First-principles data

| compound | case | theory | remark | result |
|---|---|---|---|---|
| Ba-substituted perovskite SrTiO3 (4 Ba on Sr sites per 8 formula units) | one quasi-random cell, (110) film at 0% biaxial strain, space group Cc | r²SCAN+rVV10 | not checked against measurements; for one orientation of the dopants | average Sr–ligand bond length 2.764 Å; smallest nearest-neighbor distance around Sr 2.677 Å; effective coordination number (ECN) of strontium 11.8; Δr_max(Sr) from the ideal site 0.11 Å; average Ba–ligand bond length 2.814 Å; smallest nearest-neighbor distance around Ba 2.743 Å |
| RP-phase Sr4Zr3O10 | film orientation: (001), biaxial strain: +2%, SG: P21/c | r²SCAN+rVV10 | not checked against measurements; the Ruddlesden-Popper cell can't hold tilts that may lower it | average Sr–ligand bond length 2.656 Å; smallest nearest-neighbor distance around Sr 2.412 Å; effective coordination number (ECN) of strontium 7; Δr_max(Sr) from the ideal site 0.18 Å; average Zr–ligand bond length 2.110 Å; smallest nearest-neighbor distance around Zr 2.062 Å |